Simulation summary

CuF [Fm-3m] (spin polarization neglected) was studied in PBE0, where its formation enthalpy equals -1.02 eV/atom.